First-principles data

Within DFT-r2SCAN, Ba2V4As3Te [P4/mmm] is found to have a maximum atomic magnetic moment μ_max of 1.68 μ_B, a saturation magnetization of 0.00 T, an absolute value of the spin polarization at E_F of 0.00 % and an energy of the lowest non-ferromagnetic order relative to the ferromagnetic state of -161 meV per magnetic atom.